Simulation summary

tetragonal CdAs$_{2}$ (100)/β-TeO$_{3}$ (01$\bar{1}$2)
functional: r2SCAN+rVV10 with HSE06 band edges
valence offset (film less substrate): 2.49 eV
conduction offset (film less substrate): 0.26 eV